Calculated properties

Within HSEsol, Si substituting for Ge in CdZnGeO4 in I212121 (1 in 4) is found to have a computed largest eigenvalue gap in the neighborhood of the Fermi level of 3.303 eV and a computed occupied-unoccupied gap of 3.303 eV.

W substituting for V in Mg3V2O8 in Cmce (1 in 4) was studied in DFT-PBEsol, where its computed largest eigenvalue gap in the neighborhood of the Fermi level equals 3.433 eV and its computed occupied-unoccupied gap equals 0.000 eV. Measurements on undoped Mg3V2O8 (Cmce) find an optical gap of 3.85 eV (fundamental absorption boundary, optical absorption).

Within DD-r2SCANH, Cs2U2O7 in C2/m is found to have a computed largest eigenvalue gap in the neighborhood of the Fermi level of 4.716 eV and a computed occupied-unoccupied gap of 4.716 eV.

A substitutional carbon impurity at the silicon site (C(Si)) (site 1 of 4) in SiO2 in C2 (5% C) was studied in DFT-HSE06, where its computed largest eigenvalue gap in the neighborhood of the Fermi level equals 7.587 eV and its computed occupied-unoccupied gap equals 7.587 eV. Experiment gives undoped SiO2 (phase not stated) a band gap of 9.0 eV (300 K).

Within DFT-HSE06, a neutral Si vacancy (next to 3 C) in Si7C4Ge3 in R3 (42-atom cell) is found to have a computed largest eigenvalue gap in the neighborhood of the Fermi level of 0.810 eV and a computed occupied-unoccupied gap of 0.810 eV.

Within OFR2, zinc-blende GaN in F-43m is found to have a computed largest eigenvalue gap in the neighborhood of the Fermi level of 1.685 eV and a computed occupied-unoccupied gap of 1.685 eV. In the lab, it shows a band gap of 3.23 eV (cubic, 300 K).

Within DFT-PBEsol, a substitutional nitrogen impurity at the oxygen site (N(O)) (site 1 of 3) in GaYO3 in C2/c (1 in 24) (remark: doubtful) is found to have a computed largest eigenvalue gap in the neighborhood of the Fermi level of 2.521 eV.

Within DFT-r2SCAN, Gd2Hf2O7 in Fd-3m is found to have a computed largest eigenvalue gap in the neighborhood of the Fermi level of 3.893 eV and a computed occupied-unoccupied gap of 3.893 eV.

Sr substituting for La in LiLa2FeO6 in R-3 (1 in 8) was studied in DFT-PBEsol (remark: not the ground state), where its computed largest eigenvalue gap in the neighborhood of the Fermi level equals 0.585 eV and its computed occupied-unoccupied gap equals 0.000 eV.

A neutral Si-on-Ge antisite (next to 2 Si and 2 Sn) in SnGe2Si7 in Imm2 (50-atom cell) was studied in r2SCAN50, where its computed largest eigenvalue gap in the neighborhood of the Fermi level equals 2.850 eV and its computed occupied-unoccupied gap equals 2.850 eV.

Li8TeSe3O16 in P2 was studied in GW (G0W0 from r2SCAN), where its computed largest eigenvalue gap in the neighborhood of the Fermi level equals 5.239 eV and its computed occupied-unoccupied gap equals 5.239 eV.

A neutral vacant phosphorus site (Va(P)) (site 2 of 2) in Al7P4As3 in P1 (28-atom cell) was studied in evGW@r2SCAN, where its computed largest eigenvalue gap in the neighborhood of the Fermi level equals 0.658 eV and its computed occupied-unoccupied gap equals 0.594 eV.

Within OFR2, Al substituting for Cd in CdHg2SeTe2 in C2 (1 in 4) is found to have a computed largest eigenvalue gap in the neighborhood of the Fermi level of 0.471 eV and a computed occupied-unoccupied gap of 0.000 eV.

Within DFT-HSE06, a substitutional silicon impurity at the phosphorus site (Si(P)) in ZnFr4P2 in R-3m (1 in 8) (remark: doubtful: the cell isn't fully relaxed) is found to have a computed largest eigenvalue gap in the neighborhood of the Fermi level of 0.569 eV, a computed occupied-unoccupied gap of 0.569 eV, a total magnetic moment per cell of 1 μB and a maximum site-projected spin moment of 0.185 μB.

Within mBJ, a substitutional nickel impurity at the nitrogen site (Ni(N)) in pyrite-type GeN2 in Pa-3 (1 in 16) is found to have a computed largest eigenvalue gap in the neighborhood of the Fermi level of 1.356 eV and a computed occupied-unoccupied gap of 1.356 eV.

Within DFT-HSE06, a substitutional antimony impurity at the silicon site (Sb(Si)) (3-fold site) in GeSi2C3 in Cm (1 in 12) is found to have a computed largest eigenvalue gap in the neighborhood of the Fermi level of 0.999 eV and a computed occupied-unoccupied gap of 0.000 eV.